gaseous InI3, name: indium triiodide by G0W0@ωB97X-D3(BJ)//ωB97X-D3(BJ) => electron binding energy of occupied level 1, numbered downward from the highest with degenerate levels taken together 9.9 eV